Calculated properties

isolated slab with 6 metal-atom layers built from bulk ferroelectric Pca21 ZrO2 in the (100) orientation, polar axis c, with 4 H2O taken up on each face per 26 Å² cell by one-shot HSE06 on r2SCAN+rVV10 orbitals and geometries (remark: not checked against measurements) → ΔE vs. bulk m-phase (P21/c) and free H2O at 0 K -116.9 meV per cation, energy of the uncleaved crystal above the bulk monoclinic phase (space group P21/c) 62.4 meV per cation
freestanding (-111)-oriented monoclinic Hf0.5Zr0.5O2 (P21/c) thin film with a thickness of 5 cation layers, Hf and Zr in alternate planes, with 1 H2O taken up on each face per 44 Å² cell by r2SCAN on r2SCAN+rVV10 geometries (remark: not checked against measurements) → ΔE vs. bulk m-phase (P21/c) and free H2O at 0 K 178.9 meV per cation
isolated slab with 8 metal-atom layers built from bulk P42/nmc HfO2 in the (100) orientation, indexed on a 3.6 × 3.6 × 5.2 Å cell, with 2 H2O taken up on each face per 37 Å² cell by PBEsol on r2SCAN+rVV10 geometries (remark: not checked against measurements) → ΔE vs. bulk m-phase (P21/c) and free H2O at 0 K 158.5 meV per cation, energy of the uncleaved crystal above the bulk monoclinic phase (space group P21/c) 134.8 meV per cation